Calculated properties

- Al(CH3)3* + ZrI4* → Al(CH3)3I* + ZrI3* on the Al-terminated D023 ZrAl3(110) surface: harmonic transition-state theory on rev-vdW-DF2 (remark: this method missed its lab check on barriers; close to its periodic image, so may depend on the cell's size; the path's real top is probably higher; only an estimate, as no saddle converged) log10 of the forward rate coefficient in s⁻¹ per surface site at 200 °C, for unit coverages of the reactants -6.4, log10 of the forward rate coefficient in s⁻¹ per surface site at 300 °C, for unit coverages of the reactants -3.3, log10 of the forward rate coefficient in s⁻¹ per surface site at 400 °C, for unit coverages of the reactants -1.1
- inward migration of O at the mixed Si/Ti-terminated (131) surface of C54-TiSi2, axes a < b < c, the most weakly bound atom of an adsorbed layer of 9.5 O atoms/nm² (7 per cell), with the others left on the surface, from its most stable site up to 2.15 Å deep to that 2.15 to 4.3 Å deep: rev-vdW-DF2 (remark: not checked against measurements; a lower route may have been missed; not the effective barrier, as the route passes a lower minimum that would trap the atom) energy of the saddle point relative to the starting site, without zero-point energy 2.27 eV
- α-cristobalite SiO2(101) slab with single (Q3) silanols at a coverage of 4.9 nm⁻², surface O atom (bonded to Si, and to Ni of the adsorbate; 0.2 Å below the adsorbate-free surface's top heavy atom) beside the adsorbed product of the step O-H* + Ni(acac)2 → O-Ni(acac)* + Hacac, coverage 0.61 per nm²: r2SCAN+rVV10 (remark: the product may have lower forms) bond length d(O-Si) 1.58 Å, surface–adsorbate O–Ni bond length 1.83 Å
- solid C6H14S2Te (SMILES CC(C)S[Te]SC(C)C), molecular crystal, space group P-1, 2 formula units per primitive cell: r2SCAN-D4//rev-vdW-DF2 (remark: the same calculation in rev-vdW-DF2 missed its lab check on differences between like compounds; melting and decomposition are ignored) log10 of the 25 °C saturation vapor pressure in Pa 1.2, log10 of the 75 °C saturation vapor pressure in Pa 3.3, log10 of the 125 °C saturation vapor pressure in Pa 5.0, log10 of the 175 °C saturation vapor pressure in Pa 6.2, subl. temp. (VP = 1 mmHg) 318 K
- amorphous InZnO_x (In/Zn = 5/1), O atom (neighbours In at 2.07 Å (which has 6 O), In at 2.07 Å (5 O), In at 2.11 Å (6 O)), defect-free, quenched sample 1, 1 eV broadening, energy scale calibrated to ZnO's measured peak: r2SCAN with half a core hole (remark: not checked against measurements; a learned potential made the glass) oxygen K-edge photoabsorption cross section at peak 1 of 4 1.18 Mb, oxygen K-edge photoabsorption cross section at peak 2 of 4 0.74 Mb, σ_abs at the 3rd of 4 O K-edge peaks 0.59 Mb, σ_abs at the 4th of 4 O K-edge maxima 0.51 Mb
- gaseous CoOF2, name: difluorooxocobalt: binary-encounter-Bethe (BEB) theory on Hartree-Fock orbitals with an ωB97M-V threshold (remark: not checked against measurements; its ionization threshold is unsure) total ionisation cross section σ_ion for 15 eV electrons 0.0265 Å²
- hexagonal lanthanum(III) oxide [P-3m1], substitutional Sb on the La site, charge -1, spin 1/2, about Cs symmetry, nucleus: O with 3 La at 2.28 to 2.33 Å, 3.02 Å from the atom with the most spin: r2SCAN on HSE06 geometries (remark: this charge is never the stable one; in a test radical the isotropic part was over 25% off the all-electron value) ¹⁷O isotropic hyperfine coupling constant -16.7 MHz, ¹⁷O dipolar hyperfine coupling T (A∥ = a_iso + 2T) -2.77 MHz
- reaction Ru(CH3)Cp(CO)2* → RuCp(CO)2* + CH3* on Ru(0001) precovered with 10.1 H per nm², 1.59 nm² cell: harmonic transition-state theory on rev-vdW-DF2 (remark: this method missed its lab check on clean surfaces' barriers; the search may have missed a lower arrangement of the layer; may be too fast, as any rise to the separated fragments isn't counted) decadic logarithm of the forward rate coefficient in s⁻¹ at 200 °C 8.4, decadic logarithm of the forward rate coefficient in s⁻¹ at 300 °C 9.3, decadic logarithm of the forward rate coefficient in s⁻¹ at 400 °C 9.9, log10 of the reactive sticking coefficient at 300 °C, neglecting site blocking by the layer 0.0